Computed values

formula; symmetry; theory; remark; result
orthorhombic MgO4PRb; #33; r²SCAN; -; "energy above the ground-state hull 0.0 meV/atom; cohesive energy 5.17 eV atom⁻¹; mass density 3.06 g/cc"
ScCrTaO6; P42nm; r2SCAN+U; -; mass density 6.26 g/cc
tetragonal Ce2N4W; #139; r²SCAN; -; atomic volume 13.7 Å³/atom
K4P21I; Cmcm; r2SCAN+rVV10; -; bulk modulus B 22 GPa
C8H8BrNO2; P21; r2SCAN+rVV10; -; "n(C 2p) per atom summed over filled states 2.7; C 2p-band center vs. VBM (occupied states) -5.61 eV; n(H 1s) per atom summed over filled states 0.6; H 1s-band center vs. VBM (occupied states) -6.50 eV; n(O 2p) per atom summed over filled states 4.4; O 2p-band center vs. VBM (occupied states) -4.74 eV"
orthorhombic C8H9IO2; #36; r2SCAN+rVV10; -; formation energy per atom -0.17 eV atom⁻¹
tetragonal MnNdOP; #129; r²SCAN; -; "n(O 2p) per atom summed over filled states 4.8; O 2p-band center vs. VBM (occupied states) -3.74 eV"
rhombohedral Co2Ni7Y3; #166; r²SCAN; -; "Drude plasma energy ħΩ_p 2.45 eV; r.m.s. Fermi speed 2.21 ×10⁵ m/s; product of resistivity and mean free path 22.4 ×10⁻¹⁶ Ω m²; lowest Drude plasma frequency 2.36 eV; maximum plasma frequency 2.63 eV; best-axis ρλ 19.4 ×10⁻¹⁶ Ω m²"
hexagonal HfMg15; #187; r²SCAN; -; "zz component of the Hf electric-field-gradient tensor in its principal axis system 4.51 ×10²¹ V/m²; ηQ(Hf) 0.00; abs(CQ) for Hf 367 MHz; Hf NQR frequency ν_NQR (highest line) 78.7 MHz"
monoclinic Bi4RhTe; #15; r2SCAN+rVV10; -; DOS(EF) 0.40 per eV per atom
tetragonal AgCu4Pd3; #139; r²SCAN; -; "real part of the dielectric function at 633 nm -9.8; optical dielectric constant (imaginary part, 633 nm) 17"
tetragonal Cu4MgZn2; #139; r²SCAN; -; "zz component of the Mg electric-field-gradient tensor in its principal axis system -0.14 ×10²¹ V/m²; ηQ(Mg) 0.00; abs(CQ) for Mg 0.653 MHz; Mg NQR frequency ν_NQR (highest line) 0.196 MHz; zz component of the Cu electric-field-gradient tensor in its principal axis system 2.45 ×10²¹ V/m²; ηQ(Cu) 0.87"
tetragonal Eu2MgO6W; #87; r2SCAN shifted to the HSE06 gap; -; "theoretical offset of the absorption onset above the band gap 0.00 eV; photon energy at which the direct absorption coefficient reaches 10 μm⁻¹ 1.43 eV; direct-transition absorption coefficient α(589 nm) 48 per μm; ideal solar cell efficiency for a 0.5 μm thick absorber with direct absorption only 30.1 %"
monoclinic Br4I2MoRb2; #12; r2SCAN+U+rVV10; -; conduction-band effective mass 1.70 m0
Y2RuSnC; P4/mmm; r²SCAN; -; N(EF) with SOC 0.44 per eV per atom
triclinic AgF8Sr2Zn; #2; r²SCAN; -; "n(Ag 4d) per atom summed over filled states 9.3; Ag 4d-band center vs. VBM (occupied states) -2.40 eV; n(Zn 3d) per atom summed over filled states 9.9; Zn 3d-band center vs. VBM (occupied states) -3.94 eV; n(F 2p) per atom summed over filled states 5.7; F 2p-band center vs. VBM (occupied states) -2.76 eV"
Y3Au4Al4; Immm; r²SCAN; -; DOS(EF) 0.48 per eV per atom
rhombohedral Br6CaK4; #167; r2SCAN+rVV10; -; "average QTAIM atomic volume of K 22.1 Å3; average QTAIM atomic volume of Ca 13.2 Å3; average QTAIM atomic volume of Br 42.7 Å3"
cubic HfNiRuSc; #216; r²SCAN; -; net magnetic moment μ 0.05 Bohr magnetons per atom
orthorhombic Cu2Mg2Zn; #71; r²SCAN; -; "Im ε_inter at ħω = 0.5 eV 38; Im ε_inter at ħω = 0.75 eV 66; Im ε_inter at ħω = 1 eV 30; Im ε_inter at ħω = 1.25 eV 13; Im ε_inter at ħω = 1.5 eV 11; Im ε_inter at ħω = 2 eV 8.7"
orthorhombic AlB4V3; #47; r²SCAN; metallic, and in good metals electrons carry most of the heat; "ratio of bulk modulus to shear modulus 1.22; longitudinal sound velocity 9.86 km/s; shear wave velocity 6.18 km/s; average sound speed v_avg 6.80 km/s; Debye temperature TD 966 K; κ_min 2.8 W/m-K"
FrCe(SO4)2; P-3; r2SCAN+U shifted to the HSE06 gap; -; "long-wavelength index of refraction 1.52; high-frequency dielectric constant ε∞ 2.32; refractive index at a wavelength of 589 nm 1.53; birefringence in the long-wavelength limit 0.014; double refraction for 589 nm light 0.015; Abbe coefficient 84"
rhombohedral Cr3MnTi2; #166; r²SCAN; -; "Drude plasma energy ħΩ_p 3.26 eV; r.m.s. Fermi speed 3.64 ×10⁵ m/s; product of resistivity and mean free path 17.9 ×10⁻¹⁶ Ω m²; lowest Drude plasma frequency 1.78 eV; maximum plasma frequency 3.79 eV; best-axis ρλ 13.3 ×10⁻¹⁶ Ω m²"
triclinic CrTa2Te6; #2; r2SCAN+rVV10; -; bulk modulus B 27 GPa